Calculated properties

Calculations on EuMnSbF (P4/nmm) with DFT-r2SCAN yield a cutoff MFP giving half of the total lattice thermal conductivity at 300 K by the BTE with the r2SCAN meta-GGA of 17.3 nm and a Γ$_{4ph}$/Γ$_{total}$ of heat-carrying phonons at 300 K (r2SCAN, BTE) of 10.2 %.

Calculations on AgCuZnSnTe$_4$ (No. 82) with r2SCAN+rVV10 yield a cutoff MFP giving half of the total lattice thermal conductivity at 300 K by the BTE with the r2SCAN meta-GGA of 99.5 nm and a four-phonon contribution to the total scattering rate of heat-carrying phonons at 300 K (dispersion-corrected r2SCAN) of 22.9 %.